DFT results

Calculations on TaMo4 (I4/m) with CHGNet 0.3.0 (machine-learned potential) yield a cell volume per atom of 16.3 Å^3/atom.

With LDA (VWN), we obtain for Sr2Ag intermetallic (Pnnm) a calculated electronic band gap of 0.00 eV.

Calculations on RuCo3Al4 intermetallic (P4/mmm) with LDA yield a cell volume per atom of 11.5 Å^3/atom.

With PET-OMAD-S+D3(BJ) (machine-learned potential), we obtain for Sb4Te4SeS3 (P1) a Debye temperature derived from elastic moduli of 189.7 K.

With PBEsol, we obtain for zirconium rhodium arsenide (ZrRhAs) (F-43m) a cell volume per atom of 18.3 Å^3/atom.

Calculations on Cd2Mg2SeTe3 (P3m1) with HISS+SOC yield a calculated minimum direct band gap of 2.057 eV.

With r2SCAN, we obtain for TeSe3O12 (P2) a cell volume per atom of 11.0 Å^3/atom.

With LDA, we obtain for Ca2TiPtO6 (I4/m) a cell volume per atom of 11.0 Å^3/atom.

Calculations on indium aluminum phosphide (InAlP2) (P-4m2) with LDA yield a cell volume per atom of 22.3 Å^3/atom.

Calculations on CsAuZnTeSe (C2/m) with PBEsol yield an electron band mass of 0.26 mₑ.

With r2SCAN, we obtain for CuAg2C3N3S3 (Cm) (under biaxial strain of +3.6% in the (001) plane, other dimensions fixed) an average distance from each atom to its closest neighbor of 1.528 angstrom, a shortest S nearest-neighbour distance of 1.662 angstrom and a longest S–neighbour distance in the first coordination sphere of 1.665 angstrom.

With r²SCAN+rVV10+SOC, we obtain for CsNa2InCl6 (R3) an E_f of -1.90 eV per atom.

Calculations on corundum-type V2O3 (R-3c) (+0.8% uniaxial strain along [0001]) with r2SCAN yield a mean lateral strain ε_lat of -0.279 %.

Calculations on titanium nitride (Ti3N4) (R-3m) with LDA yield a lowest q = 0 optical phonon frequency ν_opt (minus sign if imaginary) of 48.92 cm^-1.

Calculations on Nb2Mo (Cmcm) with MACE-MPA-0 (machine-learned potential) yield a bulk elastic modulus of 219 GPa.

Calculations on NbAsP (C2/m) with WC yield a calculated electronic band gap of 0.00 eV.

With LAK, we obtain for Ba2Zn intermetallic (Amm2) a mean density of states in a window of roughly ±0.2 eV centred on EF of 0.912 states/eV per atom and a ⟨vF⟩ of 3.260 10⁵ m/s.

With Hartree-Fock, we obtain for Mg2Cd4S5Se (Pmm2) a cell volume per atom of 21.5 Å^3/atom.

With r2SCAN, we obtain for Zn2SO (P-4m2) (remark: doubtful) a mean κ_lat (T = 300 K) of 18.02 W/m·K.

Calculations on Co2NiAl intermetallic (P4/mmm) with PBEsol yield a cell volume per atom of 11.0 Å^3/atom.

With HSEsol, we obtain for Cd2Hg4Se3S3 (P1) a calculated electronic band gap of 0.59 eV.

Calculations on RhPtAl2 intermetallic (Pmmm) with PBEsol yield an E − E(I4/mmm) of 6.27 meV per atom, a ν (Hill average) of 0.340, a polycrystalline longitudinal sound velocity of 5.377 km/s, a transverse elastic wave velocity in the polycrystal of 2.650 km/s and a Debye temperature derived from elastic moduli of 370.0 K.

Calculations on K2GeAs2 (Ibam) with r2SCAN yield a highest zone-center phonon frequency of the computed cell of 271.8 cm^-1.

With r2SCAN, we obtain for CoPt5Cu6 intermetallic (P-62m) (remark: doubtful) a cell volume per atom of 13.3 Å^3/atom.